Calculated properties

formula; space group; system; theory; remark; result
ScAg2In; Fm-3m; on the lattice of ScAg2Al; revPBE; -; "DOS within ~0.2 eV of EF 0.371 states/eV per atom; average electron speed at the Fermi level 6.246 10⁵ m/s"
PtNi3GeSi3; Pm; +4.5% shear strain between [010] and [100]; LAK; -; DOS within ~0.2 eV of EF 0.274 states/eV per atom
NbP; P-6m2; -; DFT (PBEsol); doubtful; DOS within ~0.2 eV of EF 0.262 states/eV per atom
GeBiGaSe4; I-4m2; -; optB88-vdW; -; DOS within ~0.2 eV of EF 0.202 states/eV per atom
HfMoS5; I4mm; -; DFT (PBE); -; DOS within ~0.2 eV of EF 0.546 states/eV per atom
Ru3Ir; P-3m1; -; vdW-DF-cx; -; DOS within ~0.2 eV of EF 0.835 states/eV per atom
Cd3BiNAs2; P-6m2; at 4.5 GPa; r2SCAN meta-GGA; -; DOS within ~0.2 eV of EF 0.156 states/eV per atom
Pt3Zn3Sn2; Pm; -0.8% uniaxial strain along [010]; DFT (PBE); -; "DOS within ~0.2 eV of EF 0.406 states/eV per atom; E_strain 0.160 meV atom⁻¹; uniaxial tensile stress (negative in compression) -0.344 GPa"
PtSeTe; P3m1; -; vdW-DF-cx; -; "DOS within ~0.2 eV of EF 0.335 states/eV per atom; average electron speed at the Fermi level 5.438 10⁵ m/s"
NiPt3Pd2Au2; Fmm2; +1.5% biaxial strain in the (010) plane; DFT (PBE); -; "DOS within ~0.2 eV of EF 1.397 states/eV per atom; spin polarisation near the Fermi level -44.96 %; highest spin magnetic moment among all atomic sites 0.855 Bohr magnetons; E_strain 6.810 meV atom⁻¹; half-trace of the in-plane stress tensor (compression negative) 4.256 GPa"
Ru2ZrN3; I4/mmm; -; revTPSS; -; "DOS within ~0.2 eV of EF 0.479 states/eV per atom; spin polarisation near the Fermi level -27.67 %; highest spin magnetic moment among all atomic sites 0.582 Bohr magnetons"
Al2H; R-3m; -; optB86b-vdW; -; "DOS within ~0.2 eV of EF 0.302 states/eV per atom; average electron speed at the Fermi level 12.12 10⁵ m/s"
InSrN; P4_2/mmc; -; TPSS; -; DOS within ~0.2 eV of EF 0.490 states/eV per atom
Pd2CuSn; P-6m2; on the lattice of Au2CuSn; r2SCAN meta-GGA; -; "DOS within ~0.2 eV of EF 0.514 states/eV per atom; average electron speed at the Fermi level 5.811 10⁵ m/s"
InBP2; P-6m2; on the lattice of GaBP2; rVV10; -; DOS within ~0.2 eV of EF 0.098 states/eV per atom
ZrAlB4; Pmmm; +1% biaxial strain in the (001) plane; DFT (PBE); -; "DOS within ~0.2 eV of EF 0.174 states/eV per atom; E_strain 2.627 meV atom⁻¹; half-trace of the in-plane stress tensor (compression negative) 4.491 GPa"
W3Mo4; R-3m; -; DFT (PBEsol); -; DOS within ~0.2 eV of EF 0.779 states/eV per atom
Ag3Sb; Pmmn; +3% biaxial strain in the (010) plane; r2SCAN meta-GGA; -; DOS within ~0.2 eV of EF 0.193 states/eV per atom
In2GaSe4; -; two-dimensional structure, +3% biaxial strain in its plane; DFT (PBEsol); -; "DOS within ~0.2 eV of EF 0.413 states/eV per atom; E_strain 10.63 meV atom⁻¹; avg. in-plane σ2D (tension > 0) 2.727 N/m"
fluorite-type CoSi2; -; -; DFT-LDA; -; "DOS within ~0.2 eV of EF 0.344 states/eV per atom; average electron speed at the Fermi level 7.518 10⁵ m/s"
Hf2CoPtSi4; Pm; +4.5% biaxial strain in the (001) plane, other dimensions held; DFT-LDA; -; "DOS within ~0.2 eV of EF 0.463 states/eV per atom; E_strain 56.12 meV atom⁻¹; half-trace of the in-plane stress tensor (compression negative) 12.07 GPa"
FeCoB2; P2_1/m; +4.5% uniaxial strain along [001], other dimensions held; DFT (PBE); -; "DOS within ~0.2 eV of EF 0.654 states/eV per atom; spin polarisation near the Fermi level -65.88 %; highest spin magnetic moment among all atomic sites 1.190 Bohr magnetons"
HfWMo2N4; P2/m; at 8 GPa; DFT (PBE); -; DOS within ~0.2 eV of EF 0.439 states/eV per atom
PdNiSi2; Pmn2_1; -; optB86b-vdW; -; DOS within ~0.2 eV of EF 0.290 states/eV per atom
Fe2Co3Ni3; P-4m2; -; DFT (PBE); -; "DOS within ~0.2 eV of EF 0.729 states/eV per atom; spin polarisation near the Fermi level -53.57 %; highest spin magnetic moment among all atomic sites 2.716 Bohr magnetons"
FePtNi2; C2/m; -; optB86b-vdW; -; "DOS within ~0.2 eV of EF 1.308 states/eV per atom; average electron speed at the Fermi level 2.356 10⁵ m/s; spin polarisation near the Fermi level -71.75 %; highest spin magnetic moment among all atomic sites 2.771 Bohr magnetons"
ScB3N4; Pmm2; -; r²SCAN+rVV10; -; DOS within ~0.2 eV of EF 0.094 states/eV per atom
ZrTaNbSi6; P2; -; PW91; -; DOS within ~0.2 eV of EF 0.226 states/eV per atom
CoAg; P-6m2; -3.6% uniaxial strain along [1-100]; r²SCAN+rVV10; -; "DOS within ~0.2 eV of EF 0.504 states/eV per atom; average electron speed at the Fermi level 5.583 10⁵ m/s; spin polarisation near the Fermi level -48.37 %; highest spin magnetic moment among all atomic sites 1.995 Bohr magnetons"
TiMoGeSi3; C2; -0.75% biaxial strain in the (001) plane; DFT (PBEsol); -; "DOS within ~0.2 eV of EF 0.416 states/eV per atom; E_strain 1.664 meV atom⁻¹; half-trace of the in-plane stress tensor (compression negative) -2.487 GPa"
NiTi2; Fm-3m; -; WC; -; DOS within ~0.2 eV of EF 1.761 states/eV per atom
CoV2RuO6; R3; -1% biaxial strain in the (0001) plane; r2SCAN meta-GGA; doubtful; "DOS within ~0.2 eV of EF 0.411 states/eV per atom; spin polarisation near the Fermi level 99.97 %; highest spin magnetic moment among all atomic sites 2.527 Bohr magnetons; E_strain 1.354 meV atom⁻¹; half-trace of the in-plane stress tensor (compression negative) -2.272 GPa"